Computed values

r²SCAN gives CsCl-type CaTl (Pm-3m) a minimum Ca–Tl interatomic distance of 3.34 Å.
r²SCAN+rVV10 gives C9H10BrNO4S (P-1) an elastic stiffness C24 of -4.2 GPa, an elastic stiffness C25 of 4.5 GPa, an elastic stiffness C26 of 0.0 GPa, an elastic stiffness C34 of -0.7 GPa, an elastic stiffness C35 of 0.1 GPa and an elastic stiffness C36 of -3.2 GPa.